* fluorine-covered α-cristobalite SiO$_2$(101) at 4.9 F atoms/nm², etch step (*O)3SiF + HF(g) → (*O)2SiF2 + *OH (HF breaking the Si-O back bond), 1.63 nm² cell: r2SCAN+rVV10 (remark: charges from the smooth valence density) Bader charge on the reacting Si in the TS 3.27 e, Bader charge on the reacting O in the TS -1.55 e, Bader charge on the reacting F in the TS -0.79 e, Bader charge on the reacting H in the TS 0.70 e